{"formula": "amorphous mixed oxide of indium, gallium and zinc in the atomic proportions 2:3:1", "case": "O atom (bonded to 2 Ga and 1 Zn; 3.87 Å from the defect) at an O vacancy with one H 4.2 Å away (charge -1; as H on metal; the missing O was bonded to 2 In and 2 Ga; the metals nearest to the vacant site are In at 1.6 Å, Zn at 1.8 Å, Ga at 1.9 Å, Ga at 3.1 Å and Ga at 3.6 Å)", "xc": "LAK on r2SCAN geometries", "remark": "such values missed their lab check; a learned potential made the glass; it may ionize in a larger cell; metals trap two of the electrons, and in HSE06 such forms are almost never as stable as charge +1", "C_Q(¹⁷O) [MHz]": 5.90}
{"formula": "reconstructed C54 TiSi₂(001) slab with 0.6 I per nm² adsorbed", "case": "surface area of 1.57 nm² per cell", "xc": "RPBE//r2SCAN+rVV10", "φ [eV]": 4.37, "ΔΦ relative to the unmodified surface [eV]": 0.07}
{"formula": "cleavage reaction N₂H₄(a) → 2 NH₂(a) on the C₆H₆-covered Mo(110) facet (1.1 C₆H₆ per square nanometre)", "case": "in-plane cell area 1.75 nm²", "xc": "r2SCAN+rVV10//rev-vdW-DF2", "remark": "the same calculation in rev-vdW-DF2 missed its lab check on clean surfaces' barriers; any barrier to entering the layer is left out", "transition-state energy referenced to the vapour-phase reactant [eV]": -1.10}
{"formula": "w-Al₀.₆₇Sc₀.₃₃N:Y with Y at 16.7% of cation sites", "case": "(0001) film, 0% biaxial strain, Al₂₄Sc₁₆Y₈N₄₈ SQS cell, homogeneous polarization switching via the h-BN-like structure", "xc": "DFT (r2SCAN)", "remark": "the same calculation in r2SCAN+rVV10 missed its lab check; real films switch at far lower fields", "intrinsic coercive field from the maximum slope of the switching path, forward [MV/cm]": 18.7, "intrinsic coercive field from max. dE/dP along the path, backward switching [MV/cm]": 19.3}
{"formula": "bare (110) face of In₀.₅Ga₀.₅As", "case": "surface As atom (bonded to 2 In, and to O of the adsorbate; 0.2 Å above the adsorbate-free surface's top heavy atom) beside adsorbed atomic O, areal coverage of 0.69 per square nanometer", "xc": "r2SCAN+rVV10", "remark": "the alloy is an ordered stand-in; a bond of the surface opens", "length of the shortest arsenic–indium bond [Å]": 2.60, "maximum As–In bond length [Å]": 2.70, "As–O bond length to the adsorbate [Å]": 1.80}
{"formula": "a 6-layer stack of WS2 in AbA BcB CaC AbA CaC AbA stacking", "case": "sites lettered from the bottom, anions in capitals", "xc": "r2SCAN+rVV10", "remark": "not checked against measurements", "energy of the valence band top at the Gamma point measured from the vacuum level above [eV]": -5.343, "fraction of the VBM state localized on layer 1 from the bottom [%]": 1, "fraction of the VBM state localized on layer 2 from the bottom [%]": 7, "fraction of the VBM state localized on layer 3 from the bottom [%]": 25, "fraction of the VBM state localized on layer 4 from the bottom [%]": 39, "fraction of the VBM state localized on layer 5 from the bottom [%]": 23}
{"formula": "tantalum trialuminide", "sg": "I4/mmm", "case": "D0₂₂ lattice at a fixed pressure of 4 GPa, sheared on the (001) plane along [010], other stress components relaxed, stress and strain referenced to the compressed state", "xc": "DFT (PBEsol)", "remark": "past the first instability in r2SCAN", "true shear stress τ at γ = 24.5% [GPa]": 19.3, "true shear stress τ at γ = 28% [GPa]": 19.8, "true shear stress τ at γ = 31.5% [GPa]": 19.3}
{"formula": "amorphous In-Ga-Zn oxide (In:Ga:Zn = 1:3:2)", "case": "O atom (bonded to 1 In, 1 Ga and 1 Zn; 2.96 Å from the defect) at an O vacancy (charge +2; the missing O was bonded to 2 Ga and 1 Zn; nearest metals Ga at 1.9 Å, Zn at 2.6 Å, Ga at 2.6 Å, Ga at 3.3 Å and Zn at 3.4 Å)", "xc": "HSE06 on r2SCAN geometries", "remark": "such values missed their lab check; a learned potential made the glass", "C_Q(¹⁷O) [MHz]": 4.93}
{"formula": "the aqueous cleavage of the Si-N bond of SiF3-NHSi(NH2)3 (a cluster model of silicon nitride) by water", "case": "3 further explicit waters, in pure water, associative path", "xc": "LC-ωPBE-D3(BJ)/SMD//B3LYP-D4", "remark": "this method missed its lab check; ωB97M-V's Si-N barriers are far below those from measured etch rates", "Gibbs energy of activation at 25 °C taken as the largest increase from the reactants or any preceding minimum [kJ/mol]": 52.6, "log₁₀(k_TST/s⁻¹) per bond (pure H₂O, 25 °C)": 3.6}
{"formula": "amorphous H₁₂Si₁₀₈ (a-Si:H, 10 at.% H)", "case": "reaction Si-Si + CH3OH → Si-OCH3 + H-Si of one molecule with one Si-Si bond, at one 2.45 Å bond picked for a low transition state, with the attacked Si bonded to 1 H and 3 Si, and the leaving Si to 4 Si at angles of 109°, 119° and 122° to the bond", "xc": "transition-state theory on r2SCAN+rVV10", "remark": "not checked against measurements; a learned potential made the glass; some cells of the glass have a lower form; may be several orders of magnitude too high; no tunnelling or back reaction", "base-10 logarithm of the per-bond reaction rate in s⁻¹ under equilibrium with the gas phase (p = 1 bar, T = 25 °C)": -7.1}
{"formula": "m-hafnium oxide", "case": "Ag interstitial defect (Agᵢ), charge +2, spin 1/2, about Ci symmetry, nucleus: O with 1 Ag at 2.07 Å and 3 Hf at 2.17 to 2.20 Å, 2.07 Å from the atom with the most spin, mean of 2 alike", "xc": "hybrid DFT (HSE06)", "spin-up minus spin-down p occupation in the atom's PAW sphere [electrons]": 0.129}
{"formula": "wurtzite GaN", "sg": "P63mc", "case": "Li on Ga's site next to Mg on Ga's site, in its lowest form at each charge", "xc": "hybrid DFT (HSE06)", "remark": "not checked against measurements", "trace of the relaxation volume tensor for q = -1, EF at the VBM [Å3]": 6.3, "relaxation volume in charge state -1 with the Fermi level at the conduction band minimum [Å3]": 0.2, "strain derivative of the defect formation energy, dE_f/dε, for biaxial tension in the (001) plane, q = -1, EF at the VBM [meV/%]": -134, "dE_f/dε for uniaxial stress ∥ [100] (ε > 0 in tension, q = -1, EF = E_VBM, min. over orientations) [meV/%]": -66, "upper limit over orientations of the formation energy vs. tensile strain slope, uniaxial stress along [100], charge -1, Fermi energy at the valence band edge [meV/%]": -35}
{"formula": "single Ge atom adsorbed on Mg(0001)", "xc": "transition-state theory on PBEsol with r2SCAN+rVV10's prefactor", "remark": "the same calculation in r2SCAN+rVV10 missed its lab check on barriers", "Γ_hop per path in the easiest direction at 25 °C [s⁻¹]": 3.8e+10, "Γ_hop per path in the easiest direction at 100 °C [s⁻¹]": 8.9e+10}
{"formula": "Si–Si bond rupture on H₂O attack in aqueous medium (silicon represented by the cluster SiF₃–SiH(SiH₃)₂)", "case": "pure water, 3 explicit water molecules added, via the associative pathway", "xc": "r2SCAN-D4/SMD//B3LYP-D4", "remark": "this method missed its lab check; the change with temperature is unreliable", "log₁₀(k_TST/s⁻¹) per bond (pure H₂O, 80 °C)": 1.3, "log₁₀(k_TST/s⁻¹) per bond (pure H₂O, 160 °C)": 1.9}
{"formula": "NiAl deposition on Al-terminated NiAl(100) by thermal ALD with alternating exposures to first Ni(CH₂CHCH₂)₂ and then AlH₃(N(CH₃)₃)", "case": "doses: 10 Pa for 2 s then 100 Pa for 10 s, with 5 s purges", "xc": "a mean-field microkinetic model on r2SCAN+rVV10//rev-vdW-DF2 (worse than guessing on published processes)", "remark": "this model missed its lab check; growth from the precursor alone may be false; the model has no sink for the precursor's carbon, so any that stays limits growth; saturation is unsure, as dense layers rebuild the surface; the cycles deposit an excess of the co-reactant's metal; the co-reactant alone keeps depositing its own metal; not yet steady", "net Al GPC at 100 °C [atoms/nm²]": 1.2, "net Ni GPC at 100 °C [atoms/nm²]": 0.075}
{"formula": "amorphous mixed oxide of indium, gallium and zinc in the atomic proportions 2:1:3", "case": "O atom (bonded to 2 Ga and 1 Zn; 3.23 Å from the defect) at interstitial H (charge +1; as a hydroxyl; nearest metals Ga at 2.4 Å, Zn at 2.6 Å, Zn at 2.7 Å, In at 2.7 Å and Ga at 3.0 Å)", "xc": "HSE06 on r2SCAN geometries", "remark": "such values missed their lab check; a learned potential made the glass", "C_Q(¹⁷O) [MHz]": 3.93}
{"formula": "Ti5Si3", "sg": "P63/mcm", "case": "Nb migration by the vacancy mechanism, on Ti's site, paired with a vacancy of Ti", "xc": "optB86b-vdW on r2SCAN geometries", "remark": "the same calculation in r2SCAN missed its lab check", "activation energy of diffusion at a fixed vacancy concentration [eV]": 2.99}
{"formula": "amorphous In-Zn oxide (In:Zn = 1:1)", "case": "In atom (with a share of the trapped electrons; neighbours O at 2.08, 2.09 and 2.10 Å; nearest metal Zn at 2.60 Å; 1.22 Å from the defect) at an O vacancy (charge 0; the missing O was bonded to 1 In and 2 Zn; nearest metals In at 1.2 Å, Zn at 1.8 Å, Zn at 1.8 Å, In at 3.4 Å and Zn at 3.5 Å)", "xc": "DFT (r2SCAN)", "remark": "a learned potential made the glass", "ns(defect) − ns(no defect) within the same atom's sphere": 0.10}
{"formula": "rhombohedral bismuth selenide", "case": "Cu interstitial defect (Cuᵢ)", "xc": "DD-RSH-CAM", "remark": "a lower state may be missing; this method missed its lab check", "highest stable charge state [e]": 1, "lowest stable charge state [e]": 0.00}
{"formula": "H₃PO₄ + Hf(OH)₃(OHfF₂(OH)) → P(O)(OH)₂(OHfF₂(OH)) + Hf(OH)₄ (in aqueous solution)", "case": "1 M in pure H2O, no dissociation, no explicit solvent waters", "xc": "LC-ωPBE-D3(BJ)/SMD//B3LYP-D4", "remark": "checked against only a few measurements", "Gibbs free energy of reaction at 25 °C [kJ/mol]": -15.2}
{"formula": "amorphous gallium zinc oxide with an atomic Ga:Zn ratio of 2:1", "case": "O atom (neighbours Ga at 1.84 Å (which has 4 O), Ga at 1.89 Å (3 O), Zn at 2.05 Å (4 O); 2.44 Å from the defect) at an O vacancy (charge 0; the missing O was bonded to 2 Ga and 1 Zn; nearest metals Ga at 1.4 Å, Ga at 1.7 Å, Zn at 2.1 Å, Ga at 3.5 Å and Ga at 3.8 Å)", "xc": "LAK with a full core hole on r2SCAN geometries", "remark": "such values missed their lab check; a learned potential made the glass", "O K-edge NEXAFS onset shift referenced to the same atom without the defect [eV]": 0.07, "O K-edge absorption centroid shift relative to the same atom without the defect [eV]": 0.21}
{"formula": "amorphous mixed oxide of indium, gallium and zinc in the atomic proportions 10:1:1", "case": "O atom (bonded to 4 In; 3.18 Å from the defect) at an O vacancy with one H 2.1 Å away (charge -1; as H on metal; the missing O was bonded to 3 In and 1 Zn; the metals nearest to the vacant site are In at 1.6 Å, In at 1.8 Å, Zn at 2.4 Å, In at 2.8 Å and In at 3.5 Å)", "xc": "HSE06 on r2SCAN geometries", "remark": "such values missed their lab check; a learned potential made the glass; it may ionize in a larger cell; metals trap two of the electrons, and in HSE06 such forms are almost never as stable as charge +1; the sign means little, as η is near 1", "C_Q(¹⁷O) [MHz]": 1.19}
{"formula": "the first intermediate in the aqueous cleavage of the Si-N bond of SiF3-N(CH3)SiH3 (a cluster model of SiCN) by F⁻", "case": "3 further explicit waters, etchant at 1 mol/L, associative path; at this point: adduct", "xc": "B3LYP-D4/C-PCM", "Si(central)–N(leaving) bond length [Å]": 1.736}
{"formula": "gallium arsenide", "case": "substitutional Rh on the Ga site (Rh_Ga), total spin moment of 0 μB in the +2 charge state and 1 μB in the +1 charge state", "xc": "DFT (r2SCAN)", "remark": "one charge would lose its carrier to a band; such values missed their lab check", "PL band width W(0 K) for electron capture by the +2 state [eV]": 0.11}
{"formula": "the aqueous cleavage of the Ge-O bond of GeH(SiH3)2-OH (a cluster model of SiGe) by F⁻", "case": "3 further explicit waters, etchant at 1 mol/L, associative path", "xc": "ωB97M-V/SMD//B3LYP-D4", "remark": "this method missed its lab check; no saddle was found, so a constrained structure stands in for it", "Gibbs free energy of the first transition state (Ge-F bond formation) relative to the separated reactants at 25 °C [kJ/mol]": 61.4}
{"formula": "Si(GeH₃)(SiH₃)(OH)-GeH₃ + CH3C(O)OOH reaction in water (Si-Ge bond oxidation, cluster model of SiGe)", "case": "extra explicit H2O: 3, etchant: 1 mol/L, reaction type: multistep oxidation", "xc": "B3LYP-D4/C-PCM", "remark": "this method missed its lab check; ωB97M-V's barriers for Ge and SiGe are far above those from measured etch rates", "ΔG at 25 °C from the lower to the upper of the two points defining the ωB97M-V barrier [kJ/mol]": 77.9}
{"formula": "CH₃CH₂OH* dissociation into CH₂CH₂OH* + H* on the Ir(111) surface at an acac coverage of 3.1 nm⁻²", "case": "1.61 nm² cell, acac: acetylacetonate", "xc": "RPBE//rev-vdW-DF2", "remark": "the layer has a lower arrangement that the search missed; the layer rearranges into a higher form than its reference, and a lower one may exist; the search may have missed a lower arrangement of the layer", "transition-state energy referenced to the vapour-phase reactant [eV]": 2.41}
{"formula": "gaseous AlCl2(hmds)", "case": "name: (bis(trimethylsilyl)amido)dichloroaluminium", "xc": "ωB97M-V//ωB97X-D3(BJ)", "change in cation energy upon geometry optimization from the neutral structure [eV]": -0.57}
{"formula": "an O vacancy holding one H in amorphous Sn-Zn oxide (Sn:Zn = 1:1)", "case": "mean over sites", "xc": "HSE06 (relaxed in HSE06)", "remark": "a learned potential made the glass; not checked against measurements; only 4 of 12 sites gave a value", "smallest activation energy for an elementary H jump between metal cations, charge state +1 [eV]": 1.16}
{"formula": "hydroxylated α-cristobalite SiO₂(101) with 4.9 single silanols per nm²", "case": "reaction O-Fe(iPr-amd)* + NH3 → O-Fe(NH2)* + HiPr-amd (co-reactant's ligand exchange; following O-H* + Fe(iPr-amd)2 → O-Fe(iPr-amd)* + HiPr-amd; the grafted Fe is bonded to one O and one OH of the surface; iPr-amd = N,N'-diisopropylacetamidinato), A = 1.63 nm² per surface cell", "xc": "transition-state theory on rev-vdW-DF2//r2SCAN+rVV10", "remark": "r2SCAN+rVV10 missed its lab check on barriers; the products lie above the transition state", "common logarithm of the barrier-crossing frequency per free site, in s⁻¹, from the gas at 1 Torr and 100 °C": 3.7, "common logarithm of the barrier-crossing frequency per free site, in s⁻¹, from the gas at 1 Torr and 200 °C": 3.4, "common logarithm of the barrier-crossing frequency per free site, in s⁻¹, from the gas at 1 Torr and 300 °C": 3.2, "common logarithm of the barrier-crossing frequency per free site, in s⁻¹, from the gas at 1 Torr and 400 °C": 3.0, "common logarithm of the rate constant in s⁻¹ for the adsorbed reactant to cross the barrier at 100 °C": 3.7, "common logarithm of the rate constant in s⁻¹ for the adsorbed reactant to cross the barrier at 200 °C": 5.5}
{"formula": "bare monoclinic ZrO2(-111)", "case": "surface Zr atom (bonded to 6 O and H; 0.9 Å below the adsorbate-free surface's top heavy atom) beside intact adsorbed SiH2(NEt2)2, coverage 0.75 per nm²", "xc": "PBEsol ΔSCF on r2SCAN+rVV10 geometries", "remark": "its lab check passed, but had no case like this; its calibration, in a metal, may not carry over; less sure for a transition metal in a compound", "Zr 3d5/2 core ionization energy (relative to the vacuum level of the surface with no adsorbate, calibrated using one experimental peak) [eV]": 186.11}
{"formula": "amorphous phase of Si₄O₅N₂", "case": "reaction Si-O + H2 → Si-H + H-O of one molecule with one Si-O bond, at a typical Si–O–Si linkage of 124°, breaking bond 1.62 Å, target Si bonded to 3 O and 1 N, leaving O to 2 Si", "xc": "r2SCAN+rVV10", "remark": "a learned potential made the glass; the attacked bond doesn't fully break", "calculated band gap Eg at Γ for the transition structure [eV]": 4.76, "calculated zone-center band gap of the reacted supercell [eV]": 4.91}